Computed values

As_Ga near the Al2O3/As-terminated GaAs(001) interface (interface 2 (lower, As-terminated GaAs (001) vs Al2O3), 8.1 Å into GaAs, site with 4 As bonds) was studied in DFT-HSE06 (remark: one site in one model; this method missed its lab check), where its isotropic As-75 hyperfine coupling constant of the atom with the largest spin density, charge state +1 equals 325.4 MHz.